Simulation summary

When alpha-cristobalite SiO₂(101) bearing 4.9 × 10¹⁴ F atoms/cm², after subsequent adsorption of 0.6 × 10¹⁴ HF molecules/cm² (1.63 nm² cell) is calculated with r²SCAN+rVV10 (remark: a rebuilt layer, which a real surface needn't reach; from a provisional projection), the average ICOHP of the intact O–Si back bonds before surface modification (lifted surface O bonded to 1 added H) is -8.97 eV and the ⟨ICOHP⟩ of intact O–Si back bonds after modification (lifted surface O carrying 1 added H) is -9.46 eV.
We ran r²SCAN+rVV10 on the initially clean β-Si₃N₄(101̄0) surface after adsorption of 4.5 HF molecules per nm² (1.32 nm² cell) (remark: a rebuilt layer, which a real surface needn't reach; from a provisional projection) and found that its back-bond strength as mean ICOHP before modification, N–Si bonds that stay intact at surface N bonding to 1 added H is -10.63 eV and its mean ICOHP of remaining nitrogen–silicon back bonds after the modification at surface N attached to 1 added H is -8.45 eV.
When initially bare CoSi2(111), ending in a Si-Co-Si trilayer, after adsorbing 24.6 H per nm² (1.10 nm² cell) is calculated with r²SCAN+rVV10 (remark: a rebuilt layer, which a real surface needn't reach; from a provisional projection), the back-bond strength as mean ICOHP before modification, Co–Si bonds that stay intact at surface Co bonding to 2 added H is -2.04 eV and the mean ICOHP of remaining cobalt–silicon back bonds after the modification at surface Co attached to 2 added H is -1.81 eV.
We ran r²SCAN+rVV10 on initially bare Si(100), with buckled dimers (p(2×2)), after adsorbing 5.1 HBr per nm² (1.18 nm² cell) (remark: a rebuilt layer, which a real surface needn't reach; from a provisional projection) and found that its baseline mean ICOHP per surviving Si–Si back bond, prior to modification, surface Si that goes on to bond 1 added Br is -5.59 eV and its post-modification mean ICOHP of surviving Si-Si back bonds at surface Si bonded to 1 added Br is -5.30 eV.
We ran r²SCAN+rVV10 on 4H-SiC(0001), with one H on each top Si atom, after adsorbing 3.1 HF per nm² (0.98 nm² cell) (remark: a rebuilt layer, which a real surface needn't reach; from a provisional projection; on the hexagonally stacked one of this polytype's two terraces) and found that its average ICOHP of the intact C–Si back bonds before surface modification (lifted surface C bonded to 2 added H) is -7.02 eV and its ⟨ICOHP⟩ of intact C–Si back bonds after modification (lifted surface C carrying 2 added H) is -7.33 eV.